[AMSET without the carriers' screening of phonons (r²SCAN's bands fitted to HSE06's, with spin-orbit coupling)] orthorhombic AlHg2CuTe4 (Pmn21): AMSET-calculated hole mobility μh at 900 K = 14 cm² V⁻¹ s⁻¹, maximum p-type power factor at 900 K from AMSET = 12.6 μW/(cm K²), AMSET-predicted Seebeck coefficient α at nh = 10¹⁹ cm⁻³ and T = 900 K = 414 uV/K, maximum p-type thermoelectric figure of merit at 900 K (assumed κL) = 0.72, AMSET-calculated p-type mobility at 900 K along the axis with the second-highest mobility = 13 cm² V⁻¹ s⁻¹, polar optical phonon scattering rate of holes in the pure crystal at 900 K = 178.7 per ps